Simulation summary

Task: estimate the HSE06 result for a (110) slab of Rh4Pt5 in I4/mmm (11.6 Å film).
Answer: WF 5.55 eV

Q: What does LDA give for a (110) slab of Sr2In3Bi2 in C2/m (9.5 Å film)?
A: The WF is 3.14 eV.

Task: estimate the r²SCAN+rVV10 result for the (010) surface of Ti2VSi2Ge in Cmmm (4.3 Å film).
Answer: WF 3.81 eV

Task: estimate the HISS result for a (010) slab of Au2Ag6Sb in Immm (17.4 Å film).
Answer: WF 3.97 eV

Task: estimate the PBEsol result for a (001) slab of TaIrSi in Pnma (14.5 Å film).
Answer: WF 4.57 eV

Q: What does LDA give for the (100) surface of Cr8N in P42/mnm (16.5 Å film)?
A: The WF is 5.03 eV.

Q: What does PBEsol give for a (010) slab of Y2NiSi2 in C2/m (8.3 Å film)?
A: The WF is 3.66 eV.

Task: estimate the r²SCAN result for a (001) slab of Ti2As in I4/mmm (7.0 Å film).
Answer: WF 3.10 eV

Q: What does PBEsol give for a (110) slab of LaZnSi in I41md (7.5 Å film)?
A: The WF is 3.45 eV.

Q: What does PBEsol give for a (100) slab of Ag5Sn in Cmmm (4.2 Å film)?
A: The WF is 4.25 eV.

Task: estimate the r²SCAN+SOC result for a (100) slab of SrZn2Ge2 in P4/nmm (6.5 Å film).
Answer: WF 4.04 eV

Task: estimate the HSE06 result for a (001) slab of Pd8AuSn2 in Immm (12.0 Å film).
Answer: WF 4.77 eV

Task: estimate the r²SCAN result for a (11-20) slab of FeCo3 in R-3m (4.9 Å film).
Answer: WF 4.34 eV

Q: What does r²SCAN give for a (100) slab of BaAu2ZnIn in I-4m2 (9.0 Å film)?
A: The WF is 3.26 eV.

Q: What does HISS give for a (11-20) slab of Sc2SbTe in R-3m (4.1 Å film)?
A: The WF is 3.48 eV.

Task: estimate the HSE12 result for a (0001) slab of Fe4Co in P-3m1 (19.2 Å film).
Answer: WF 3.70 eV